[GGA-PBEsol] Li₂InGaSe₄ in I4̄2m, No. 121: bulk elastic modulus = 18 GPa
[r²SCAN] InScGe₂O₇ in C2, No. 5: bulk elastic modulus = 151 GPa
[GGA-PBEsol] MnSnF6 in P-1: bulk elastic modulus = 13 GPa
[PET-OMat-S (machine-learned potential)] Mg4PtRh in Cmmm: bulk elastic modulus = 64 GPa
[PET-OMat-S (machine-learned potential)] La₂NiSb in Pnma, No. 62: bulk elastic modulus = 50 GPa
[MEAM (force field)] CrCo₂ in Cmcm, No. 63: bulk elastic modulus = 196 GPa
[HSE] LiTaPtZn in F4̄3m, No. 216: bulk elastic modulus = 173 GPa
[PET-OMat-S (machine-learned potential)] YNi2O6 in P-31m: bulk elastic modulus = 152 GPa